According to HSE06 + one-dimensional multiphonon theory, interstitial F in zinc-blende SiGe (F-43m) (ordered alloy, total magnetic moment 0 μB for q = +1 and 1 μB for q = 0) (remark: the same atoms are lower as another defect; one charge is never the lowest (negative U); such values missed their lab check badly, and real capture can be far faster) has a direct multiphonon capture cross-section at 300 K (hole capture at charge 0) of 2.6e-18 cm², a direct multiphonon capture cross-section at 150 K (hole capture at charge 0) of 2.6e-20 cm², a direct multiphonon capture cross-section at 450 K (hole capture at charge 0) of 2.4e-17 cm², a direct multiphonon capture coefficient at 300 K (hole capture at charge 0) of 4.5e-11 cm³/s and an activation energy of the capture cross-section near 300 K (hole capture at charge 0) of 0.16 eV. According to DD-r2SCAN + one-dimensional multiphonon theory with HSE06 coupling, Si on Ga's site next to a vacancy of As in zinc-blende GaAs (F-43m) (net spin 0 μB at charge 0 and 1 μB at charge -1) (remark: the same atoms are lower as another defect; such values missed their lab check badly, and real capture can be far faster) has a direct multiphonon capture cross-section at 300 K (electron capture at charge 0) of 7e-16 cm². According to HSE06 + one-dimensional multiphonon theory, interstitial C in monoclinic HfO2 (P21/c) (μ_tot(q = -3) = 1 μB, μ_tot(q = -4) = 0 μB, q = -3 in a metastable atomic configuration) (remark: one charge is never the lowest (negative U); the same atoms are lower as another defect; other routes probably dominate; the repulsion is overstated; depends on where the coupling is taken; such values missed their lab check badly, and real capture can be far faster) has a direct multiphonon capture cross-section at 300 K (electron capture at charge -3) of 4.3e-22 cm², a direct multiphonon capture cross-section at 150 K (electron capture at charge -3) of 6.7e-24 cm², a direct multiphonon capture cross-section at 450 K (electron capture at charge -3) of 3e-21 cm², a direct multiphonon capture coefficient at 300 K (electron capture at charge -3) of 4e-15 cm³/s and an activation energy of the capture cross-section near 300 K (electron capture at charge -3) of 0.14 eV. At the r2SCAN + one-dimensional multiphonon theory with HSE06 coupling level, a vacancy of C next to a vacancy of C in 4H-SiC (P63mc) (on the hexagonal site of C and the quasi-cubic site of C, net spin 1 μB at charge +3 and 0 μB at charge +2) (remark: the pair isn't bound at some charges; one vibration describes it poorly; the repulsion is overstated; such values missed their lab check badly, and real capture can be far faster) shows a direct multiphonon capture cross-section at 300 K (hole capture at charge +2) of 5.7e-22 cm². According to HSE06 + one-dimensional multiphonon theory, a Li-for-Zn substitution in ZnGaInO4 (P2/m) (ordered-cation model, N↑ − N↓ equivalent to 1 μB at q = 0 and 0 μB at q = -1) (remark: the carrier changes its orbital on the way; from an extrapolated curve; other routes probably dominate; near or past the s-wave limit, so it only shows fast capture; such values missed their lab check badly, and real capture can be far faster) has a direct multiphonon capture cross-section at 300 K (hole capture at charge -1) of 7.3e-16 cm², a direct multiphonon capture cross-section at 150 K (hole capture at charge -1) of 2.6e-16 cm², a direct multiphonon capture cross-section at 450 K (hole capture at charge -1) of 1.1e-15 cm², a direct multiphonon capture coefficient at 300 K (hole capture at charge -1) of 6e-09 cm³/s and an activation energy of the capture cross-section near 300 K (hole capture at charge -1) of 0.03 eV. According to DD-r2SCAN + one-dimensional multiphonon theory with HSE06 coupling, Si on N's site next to a vacancy of N in β-Si3N4 (P63/m) (on the N site with 3 Si neighbours at a mean 1.73 Å and the N site with 3 Si neighbours at a mean 1.74 Å, net spin 1 μB at charge +1 and 0 μB at charge 0, in a metastable form at charge 0) (remark: from an extrapolated curve; such values missed their lab check badly, and real capture can be far faster) has a direct multiphonon capture cross-section at 300 K (hole capture at charge 0) of 2.7e-20 cm². At the HSE06 + one-dimensional multiphonon theory level, Li on Ga's site in β-Ga2O3 (C2/m) (on the Ga site with 4 O neighbours at a mean 1.84 Å, net spin 3 μB at charge +1 and 2 μB at charge 0, in a metastable form at charge 0) (remark: the spin is unsure; the host also self-traps holes; such values missed their lab check badly, and real capture can be far faster) shows a direct multiphonon capture cross-section at 300 K (hole capture at charge 0) of 7.5e-16 cm², a direct multiphonon capture cross-section at 150 K (hole capture at charge 0) of 1.2e-15 cm², a direct multiphonon capture cross-section at 450 K (hole capture at charge 0) of 5.4e-16 cm², a direct multiphonon capture coefficient at 300 K (hole capture at charge 0) of 4.5e-09 cm³/s and an activation energy of the capture cross-section near 300 K (hole capture at charge 0) of -0.02 eV. According to r2SCAN + one-dimensional multiphonon theory with HSE06 coupling, a Pt-for-Hf substitution in ZrHfO4 (Pc) (μ_tot(q = -1) = 1 μB, μ_tot(q = -2) = 0 μB, q = -2 in a metastable atomic configuration) (remark: the host also self-traps holes; other routes probably dominate; depends on where the coupling is taken; such values missed their lab check badly, and real capture can be far faster) has a direct multiphonon capture cross-section at 300 K (hole capture at charge -2) of 5.5e-17 cm². At the DD-r2SCAN + one-dimensional multiphonon theory with HSE06 coupling level, a Mn-for-Ga substitution in alpha-GaN (total magnetic moment 2 μB for q = +2 and 3 μB for q = +1) (remark: such values missed their lab check badly, and real capture can be far faster) shows a direct multiphonon capture cross-section at 300 K (hole capture at charge +1) of 1.4e-16 cm². At the r2SCAN + one-dimensional multiphonon theory with HSE06 coupling level, a vanadium-for-Si substitution in α-quartz SiO2 (total magnetic moment 0 μB for q = +1 and 1 μB for q = 0) (remark: other routes probably dominate; such values missed their lab check badly, and real capture can be far faster) shows a direct multiphonon capture cross-section at 300 K (hole capture at charge 0) of 1.3e-24 cm². According to HISS + one-dimensional multiphonon theory with HSE06 coupling, a Hg-for-Zr substitution in monoclinic ZrO2 (P21/c) (total magnetic moment 1 μB for q = -3 and 0 μB for q = -4) (remark: one charge is never the lowest (negative U); it has rearranged away from the named sites; other routes probably dominate; the repulsion is overstated; such values missed their lab check badly, and real capture can be far faster) has a direct multiphonon capture cross-section at 300 K (electron capture at charge -3) of 6.1e-22 cm². According to DD-r2SCAN + one-dimensional multiphonon theory with HSE06 coupling, a defect pair of a substitutional Ga impurity and interstitial C in diamond cubic Si (Fd-3m) (μ_tot(q = 0) = 1 μB, μ_tot(q = -1) = 0 μB, q = 0 in a metastable atomic configuration) (remark: other routes probably dominate; such values missed their lab check badly, and real capture can be far faster) has a direct multiphonon capture cross-section at 300 K (electron capture at charge 0) of 2.3e-18 cm². According to HISS + one-dimensional multiphonon theory with HSE06 coupling, the O self-interstitial in corundum (Al2O3) (total magnetic moment 1 μB for q = +1 and 0 μB for q = 0) (remark: the carrier changes its orbital on the way; from an extrapolated curve; near or past the s-wave limit, so it only shows fast capture; depends on where the coupling is taken; such values missed their lab check badly, and real capture can be far faster) has a direct multiphonon capture cross-section at 300 K (hole capture at charge 0) of 7.4e-14 cm². According to r2SCAN + one-dimensional multiphonon theory with HSE06 coupling, a vacancy of Al in wurtzite AlN (P63mc) (net spin 3 μB at charge 0 and 2 μB at charge -1) (remark: from an extrapolated curve; other routes probably dominate; such values missed their lab check badly, and real capture can be far faster) has a direct multiphonon capture cross-section at 300 K (hole capture at charge -1) of 2.3e-17 cm².